DFT results

| compound | space group | functional | shear modulus–atomic spacing product normalised to the RPA surface energy γ_RPA |
|---|---|---|---|
| Hf2 In1 | No. 194 | derived from r2SCAN, and from the RPA on the lowest face (on RPBE's orbitals, with r2SCAN's relaxation) | 10.1 |